With r2SCAN meta-GGA, we obtain for FeCu5 in C2/m a mean Bader basin volume V_Bader of Fe of 11.3 Å^3 and a mean Bader basin volume V_Bader of Cu of 11.7 Å^3.
Calculations on K2MnBr4Cl2 in C2/m, no. 12 with r2SCAN+U+rVV10 yield a mean Bader basin volume V_Bader of K of 21.3 Å^3, a mean Bader basin volume V_Bader of Mn of 9.2 Å^3, a mean Bader basin volume V_Bader of Br of 34.5 Å^3 and a mean Bader basin volume V_Bader of Cl of 29.3 Å^3.
Calculations on La6O5N in C2/m, no. 12 with r2SCAN meta-GGA yield a mean Bader basin volume V_Bader of La of 20.8 Å^3, a mean Bader basin volume V_Bader of O of 13.4 Å^3 and a mean Bader basin volume V_Bader of N of 15.3 Å^3.
With r2SCAN meta-GGA, we obtain for Ba5(AsO4)3Cl in P63/m a mean Bader basin volume V_Bader of Ba of 24.5 Å^3, a mean Bader basin volume V_Bader of As of 8.0 Å^3, a mean Bader basin volume V_Bader of O of 16.7 Å^3 and a mean Bader basin volume V_Bader of Cl of 29.8 Å^3.
Calculations on CrPd4 in I4/m with r2SCAN meta-GGA yield a mean Bader basin volume V_Bader of Cr of 10.7 Å^3 and a mean Bader basin volume V_Bader of Pd of 15.8 Å^3.
Calculations on CaLaAgFeO6 in P1 with r2SCAN+U yield a mean Bader basin volume V_Bader of Ag of 13.2 Å^3, a mean Bader basin volume V_Bader of Ca of 11.7 Å^3, a mean Bader basin volume V_Bader of La of 17.6 Å^3, a mean Bader basin volume V_Bader of Fe of 6.8 Å^3 and a mean Bader basin volume V_Bader of O of 12.5 Å^3.
With r2SCAN meta-GGA, we obtain for Ti4Au3Sn2 intermetallic in C2/m, no. 12 a mean Bader basin volume V_Bader of Ti of 11.9 Å^3, a mean Bader basin volume V_Bader of Au of 23.4 Å^3 and a mean Bader basin volume V_Bader of Sn of 22.0 Å^3.
Calculations on FeZn3 intermetallic in Pm-3m, no. 221 with r2SCAN meta-GGA yield a mean Bader basin volume V_Bader of Fe of 12.8 Å^3 and a mean Bader basin volume V_Bader of Zn of 13.1 Å^3.
Calculations on Ge2As2Te5 in P-3m1, no. 164 with r2SCAN+rVV10 yield a mean Bader basin volume V_Bader of Ge of 19.6 Å^3, a mean Bader basin volume V_Bader of As of 21.0 Å^3 and a mean Bader basin volume V_Bader of Te of 32.9 Å^3.
With r2SCAN+rVV10, we obtain for La4Sb2TeS in Imma, no. 74 a mean Bader basin volume V_Bader of La of 24.2 Å^3, a mean Bader basin volume V_Bader of Sb of 43.2 Å^3, a mean Bader basin volume V_Bader of Te of 41.5 Å^3 and a mean Bader basin volume V_Bader of S of 32.5 Å^3.
Calculations on barium strontium germanide (BaSr2Ge) in Cmcm, no. 63 with r2SCAN meta-GGA yield a mean Bader basin volume V_Bader of Ba of 42.1 Å^3, a mean Bader basin volume V_Bader of Sr of 31.7 Å^3 and a mean Bader basin volume V_Bader of Ge of 56.1 Å^3.
Calculations on WMnCoIr in Pmmm with r2SCAN meta-GGA yield a mean Bader basin volume V_Bader of W of 13.9 Å^3, a mean Bader basin volume V_Bader of Mn of 10.0 Å^3, a mean Bader basin volume V_Bader of Co of 10.9 Å^3 and a mean Bader basin volume V_Bader of Ir of 17.7 Å^3.